DFT results

Calculations on the cleavage of the Ga–As bond by aqueous OH⁻ in the Ga(OH)₂(H₂O)-AsH₂ cluster model of GaAs (1 extra explicit H2O, 1 M etchant, hydrolysis) with PBE0-D3(BJ)/SMD//B3LYP-D4 (remark: this method missed its lab check; includes the metal's uptake of water; the metal may hold too few waters; with so few waters the separated reactants lie too high, so the etchant seems too reactive) yield a Gibbs energy of the intermediate relative to the separated reactants, with the bond broken and no new group other than water on the metal, 25 °C of 3.4 kJ/mol.
With r2SCAN-D4/SMD//B3LYP-D4, we obtain for aqueous-phase Si–F bond cleavage by H2O in a Si(SiH₃)₃–F cluster representing silicon after halogen etching (+6 explicit H2O, pure H2O, associative) (remark: this method missed its lab check) a ΔG(separated reactants → intermediate adduct) at 25 °C of 51.9 kJ/mol.
With ωB97M-V/C-PCM//B3LYP-D4, we obtain for Ga–P bond oxidation in Ga(OH)₂(H₂O)-PH₂ (GaP cluster model) by aqueous Br₂ (with 3 extra water molecules treated explicitly, 1 mol L⁻¹ etchant, oxidation via a multistep mechanism) (remark: this method missed its lab check; includes the metal's uptake of water; the metal may hold too few waters) a Gibbs energy of the intermediate relative to the separated reactants (with the bond whole and no new group other than water on the metal after the oxidant has split, 25 °C) of -173.3 kJ/mol.